| formula | symmetry | case | theory | strain energy [meV atom⁻¹] | mean in-plane stress (negative in compression) [GPa] |
|---|---|---|---|---|---|
| triclinic Ga₉In₂YN₁₂ | P1, No. 1 | biaxial ε_∥ = -1.5%, (010) plane | PBE | 5.169 | -4.321 |